Simulation summary

Within optB88-vdW on rev-vdW-DF2 geometries, an ordered monolayer of the phosphonic acid C6H6F9O3P (R-PO(OH)2 → RPO3H* + ½ H2, R = 1H,1H,2H,2H-perfluorohexyl) on bare RuAl(110) (remark: not checked against measurements; r2SCAN+rVV10's magnetism here may be an artefact; a small difference, which magnifies errors) is found to have a reaction energy ΔE<sub>r</sub> per molecule inserted into the monolayer (from 2.28 to 2.66 molecules/nm², negative if downhill) of -2.5 eV and a reaction energy ΔE<sub>r</sub> per molecule inserted into the monolayer (from 2.66 to 3.19 molecules/nm², negative if downhill) of -3.2 eV.
An ordered monolayer of the phosphonic acid C6H7O3P (R-PO(OH)2 → RPO3* + H2, R = phenyl) on clean Al(111) was studied in r²SCAN+rVV10 on rev-vdW-DF2 geometries (remark: not checked against measurements; a thicker slab binds a little more weakly; a small difference, which magnifies errors), where its reaction energy ΔE<sub>r</sub> per molecule inserted into the monolayer (from 3.63 to 4.15 molecules/nm², negative if downhill) equals -4.0 eV.
Within optB88-vdW on rev-vdW-DF2 geometries, an ordered monolayer of the carboxylic acid C11H5F17O2 (R-COOH → RCOO* + H*, R = 1H,1H,2H,2H-perfluorodecyl, H* on a surface anion) on pristine MgO(100) (remark: not checked against measurements; a small difference, which magnifies errors) is found to have a reaction energy ΔE<sub>r</sub> per molecule inserted into the monolayer (from 2.84 to 3.25 molecules/nm², negative if downhill) of -2.8 eV and a reaction energy ΔE<sub>r</sub> per molecule inserted into the monolayer (from 3.25 to 3.79 molecules/nm², negative if downhill) of -2.8 eV.
An ordered monolayer of the thiol C6H6S (R-SH → RS* + H*, R = phenyl, H* on a surface anion) on bare tetragonal SrTiO3(001), TiO2-ended was studied in r²SCAN+rVV10 on rev-vdW-DF2 geometries (remark: not checked against measurements; a small difference, which magnifies errors), where its reaction energy ΔE<sub>r</sub> per molecule inserted into the monolayer (from 2.20 to 3.30 molecules/nm², negative if downhill) equals -1.3 eV.
Within BEEF-vdW on rev-vdW-DF2 geometries, an ordered monolayer of the thiol C4H10S (R-SH → RS* + ½ H2, R = butyl) on bare Cu(110) (remark: not checked against measurements; without the metal adatoms that real thiolates bind; a thicker slab binds a little more weakly; a small difference, which magnifies errors) is found to have a reaction energy ΔE<sub>r</sub> per molecule inserted into the monolayer (from 3.72 to 4.46 molecules/nm², negative if downhill) of -2.2 eV and a reaction energy ΔE<sub>r</sub> per molecule inserted into the monolayer (from 4.46 to 5.58 molecules/nm², negative if downhill) of -1.1 eV.
Within rev-vdW-DF2, an ordered monolayer of the amine C12H27N (R-NH2 → RNH2*, R = dodecyl) on clean rutile TiO<sub>2</sub> (110) surface (remark: not checked against measurements; sensitive to the slab's thickness; a small difference, which magnifies errors; at one density or more, not every molecule is bonded to the surface) is found to have a reaction energy ΔE<sub>r</sub> per molecule inserted into the monolayer (from 3.49 to 5.23 molecules/nm², negative if downhill) of -1.5 eV.
Within BEEF-vdW on rev-vdW-DF2 geometries, an ordered monolayer of the alcohol C4H10O (R-OH → RO* + H*, R = butyl, H* on a surface anion) on pristine (-111) facet of monoclinic-phase ZrO<sub>2</sub> (remark: not checked against measurements; a small difference, which magnifies errors; at one density or more, protons moved, so the layer isn't quite the equation's product) is found to have a reaction energy ΔE<sub>r</sub> per molecule inserted into the monolayer (from 2.25 to 4.51 molecules/nm², negative if downhill) of -1.0 eV.
An ordered monolayer of the phosphonic acid C12H27O3P (R-PO(OH)2 → RPO3H* + ½ H2, R = dodecyl) on Ta-terminated (0001) face of θ-TaN was studied in optB88-vdW on rev-vdW-DF2 geometries (remark: not checked against measurements; the uncoated surface has a lower, rebuilt form; a small difference, which magnifies errors; at one density or more, a head's P has sunk onto the metal, so it's no plain phosphonate; at one density or more, a packing with broken molecules is lower, so the layer may not last; at one density or more, a proton has passed between the heads, so the equation gives their average form; at one density or more, a packing that reacted further is lower, so the layer may not last), where its reaction energy ΔE<sub>r</sub> per molecule inserted into the monolayer (from 3.36 to 3.84 molecules/nm², negative if downhill) equals -7.6 eV.
Within rev-vdW-DF2, an ordered monolayer of the silanetriol C10H7F17O3Si (O-H* + R-Si(OH)3 → O-Si(OH)2R* + H2O, R = 1H,1H,2H,2H-perfluorodecyl) on Si(111), with one OH on each top Si atom (remark: not checked against measurements; the silanes aren't cross-linked; a small difference, which magnifies errors) is found to have a reaction energy ΔE<sub>r</sub> per molecule inserted into the monolayer (from 2.23 to 2.61 molecules/nm², negative if downhill) of -1.5 eV and a reaction energy ΔE<sub>r</sub> per molecule inserted into the monolayer (from 2.61 to 3.13 molecules/nm², negative if downhill) of -1.7 eV.
Within rev-vdW-DF2, an ordered monolayer of the carboxylic acid C7HF5O2 (R-COOH → RCOO* + ½ H2, R = pentafluorophenyl) on clean Co(0001) (remark: not checked against measurements; a small difference, which magnifies errors) is found to have a reaction energy ΔE<sub>r</sub> per molecule inserted into the monolayer (from 2.72 to 3.17 molecules/nm², negative if downhill) of -2.4 eV and a reaction energy ΔE<sub>r</sub> per molecule inserted into the monolayer (from 3.17 to 3.81 molecules/nm², negative if downhill) of -1.9 eV.
An ordered monolayer of the thiol C6HF5S (R-SH → RS* + ½ H2, R = pentafluorophenyl) on clean W(110) was studied in rev-vdW-DF2 (remark: not checked against measurements; a small difference, which magnifies errors; at one density or more, a packing with broken molecules is lower, so the layer may not last), where its reaction energy ΔE<sub>r</sub> per molecule inserted into the monolayer (from 2.83 to 3.54 molecules/nm², negative if downhill) equals -2.4 eV and its reaction energy ΔE<sub>r</sub> per molecule inserted into the monolayer (from 3.54 to 4.04 molecules/nm², negative if downhill) equals -2.3 eV.
Within r²SCAN+rVV10 on rev-vdW-DF2 geometries, an ordered monolayer of the carboxylic acid C13H26O2 (R-COOH → RCOO* + ½ H2, R = dodecyl) on bare Nb(110) (remark: not checked against measurements; a small difference, which magnifies errors; at one density or more, a carboxylate has bent over, and binds through its carbon too) is found to have a reaction energy ΔE<sub>r</sub> per molecule inserted into the monolayer (from 3.72 to 4.34 molecules/nm², negative if downhill) of -3.5 eV and a reaction energy ΔE<sub>r</sub> per molecule inserted into the monolayer (from 4.34 to 5.21 molecules/nm², negative if downhill) of -3.2 eV.
An ordered monolayer of the amine C4H11N (R-NH2 → RNH2*, R = butyl) on bare CoSi2(111), ending in a Si-Co-Si trilayer was studied in rev-vdW-DF2 (remark: not checked against measurements; a small difference, which magnifies errors; at one density or more, not every molecule is bonded to the surface), where its reaction energy ΔE<sub>r</sub> per molecule inserted into the monolayer (from 3.28 to 4.10 molecules/nm², negative if downhill) equals -0.6 eV and its reaction energy ΔE<sub>r</sub> per molecule inserted into the monolayer (from 4.10 to 5.47 molecules/nm², negative if downhill) equals -0.2 eV.
Within BEEF-vdW on rev-vdW-DF2 geometries, an ordered monolayer of the phosphonic acid C12H27O3P (R-PO(OH)2 → RPO3* + H2, R = dodecyl) on clean Ni(111) (remark: not checked against measurements; a small difference, which magnifies errors) is found to have a reaction energy ΔE<sub>r</sub> per molecule inserted into the monolayer (from 3.21 to 3.85 molecules/nm², negative if downhill) of 0.8 eV and a reaction energy ΔE<sub>r</sub> per molecule inserted into the monolayer (from 3.85 to 4.81 molecules/nm², negative if downhill) of -1.2 eV.
An ordered monolayer of the phosphonic acid C7H9O3P (R-PO(OH)2 → RPO3H* + ½ H2, R = benzyl) on bare Mo(110) was studied in rev-vdW-DF2 (remark: not checked against measurements; a small difference, which magnifies errors), where its reaction energy ΔE<sub>r</sub> per molecule inserted into the monolayer (from 3.58 to 4.09 molecules/nm², negative if downhill) equals -3.9 eV and its reaction energy ΔE<sub>r</sub> per molecule inserted into the monolayer (from 4.09 to 4.77 molecules/nm², negative if downhill) equals -1.8 eV.
An ordered monolayer of the carboxylic acid C12H25NO2 (R-COOH → RCOO* + ½ H2, R = 11-aminoundecyl) on clean Pt(111) was studied in BEEF-vdW on rev-vdW-DF2 geometries (remark: not checked against measurements; a small difference, which magnifies errors), where its reaction energy ΔE<sub>r</sub> per molecule inserted into the monolayer (from 3.75 to 4.28 molecules/nm², negative if downhill) equals 1.3 eV and its reaction energy ΔE<sub>r</sub> per molecule inserted into the monolayer (from 4.28 to 5.00 molecules/nm², negative if downhill) equals -1.0 eV.